Simulation summary

We ran vdW-DF2 on SiH3(NEt2) adsorbed on bare Ir(111) (coverage 0.98 per nm², reacted: split into SiC4H10N (on Ir) and 3 × H (on Ir), 3 Si-H bonds opened) (remark: the same calculation in r2SCAN+rVV10 missed its lab check) and found that its reactive chemisorption energy, gas-phase reference (negative = exothermic) is -2.33 eV.

When SiCl4 precursor or reactant on an unpassivated monoclinic ZrO2(-111) surface (coverage 0.75 per nm², reacted: split into SiCl3 (on O and Zr) and Cl (on Zr), 1 Si-Cl bond opened) is calculated with r2SCAN+rVV10 (remark: not checked against measurements; other products may be lower), the reactive chemisorption energy, gas-phase reference (negative = exothermic) is -2.92 eV.

When NF3/α-cristobalite SiO2(101), surface groups: 2.4 OSiMe3 nm⁻² + 2.4 OH nm⁻² (coverage 0.61 per nm², reacted: split into CH3NF2 (with CH3 from the surface, unbound) and F (on Si), 1 F-N bond opened) is calculated with rev-vdW-DF2//r2SCAN+rVV10 (remark: not checked against measurements; one of several forms of this termination; other products may be lower), the reactive chemisorption energy, gas-phase reference (negative = exothermic) is -3.53 eV.

We ran HSE06-D3//r2SCAN+rVV10 on SiMe3(OMe) adsorbed on hydroxylated monoclinic HfO2(-111), with 2.3 terminal OH and 2.3 bridging OH per nm² (coverage 0.76 per nm², reacted: split into SiC3H9 (on O) and CH3O (on Hf), 1 Si-O bond opened) (remark: not checked against measurements; other products may be lower) and found that its reactive chemisorption energy, gas-phase reference (negative = exothermic) is -1.57 eV.

We ran RPBE-D3//r2SCAN+rVV10 on BCl3* on rutile SnO2(110) fluorinated with 4.7 on-top and 4.7 bridging F per nm² (coverage 0.78 per nm², reacted: split into BFCl2 (with F from the surface, unbound) and Cl (on Sn), 1 B-Cl bond opened) (remark: not checked against measurements; depends on the slab's thickness; other products may be lower) and found that its reactive chemisorption energy, gas-phase reference (negative = exothermic) is -1.06 eV.

We ran vdW-DF2 on EtOH adsorbed on bare TiN(111), ending in Ti (coverage 1.08 per nm², reacted: split into C2H5O (on Ti) and H (on Ti), 1 O-H bond opened) (remark: the same calculation in r2SCAN+rVV10 missed its lab check; other products may be lower) and found that its reactive chemisorption energy, gas-phase reference (negative = exothermic) is -4.26 eV.

We ran r2SCAN+rVV10 on CF2 on an initially clean (110) surface of NiAl (coverage 1.08 per nm², reacted: split into CF (on Al and Ni) and F (on Al), 1 C-F bond opened) (remark: this method missed its lab check; other products may be lower) and found that its reactive chemisorption energy, gas-phase reference (negative = exothermic) is -3.45 eV.

When AlMe2(OiPr) adsorbed on β-Si3N4(0001) with 6.0 F and 6.0 NH per nm² (coverage 0.67 per nm², reacted: split into AlC4H10OF (with F from the surface, on F) and CH3 (on Si), 1 Al-C bond opened) is calculated with r2SCAN+rVV10 (remark: not checked against measurements; counts from the monomer, though the vapour can be largely dimers; other products may be lower), the reactive chemisorption energy, gas-phase reference (negative = exothermic) is -1.36 eV.

When O3 adsorbed on amorphous Si2N2O with 1.7 NH2, 3.4 OH and 3.4 NH per nm² (coverage 0.85 per nm², reacted: split into O2 (on Si) and NOH2 (with NH2 from the surface, unbound), 1 O-O bond opened) is calculated with HSE06-D3//r2SCAN+rVV10 (remark: not checked against measurements; one small patch, and a learned potential made the glass; the surface is metastable, as it has a lower form; other products may be lower), the reactive chemisorption energy, gas-phase reference (negative = exothermic) is -1.57 eV.

When HCl adsorbed on AlN(10-10), with one NH2 on each top Al and one H on each top N (coverage 1.08 per nm², reacted: split into Cl (unbound) and H (on N), 1 Cl-H bond opened) is calculated with HSE06-D3//r2SCAN+rVV10 (remark: not checked against measurements; other products may be lower), the reactive chemisorption energy, gas-phase reference (negative = exothermic) is -1.58 eV.

We ran HSE06-D3//r2SCAN+rVV10 on PCl3 adsorbed on Si(100)-(2×1), with one H on each dimer atom (coverage 0.85 per nm², reacted: split into PCl2 (on Si) and Cl (on Si), 1 P-Cl bond opened) (remark: not checked against measurements; other products may be lower) and found that its reactive chemisorption energy, gas-phase reference (negative = exothermic) is -1.23 eV.

We ran rev-vdW-DF2//r2SCAN+rVV10 on SiCl4 on bare TiO2 anatase (001) (coverage 0.78 per nm², reacted: split into SiCl3 (on O and Ti) and Cl (on Ti), 1 Si-Cl bond opened) (remark: not checked against measurements; the real surface's reconstruction is left out; other products may be lower) and found that its reactive chemisorption energy, gas-phase reference (negative = exothermic) is -2.38 eV.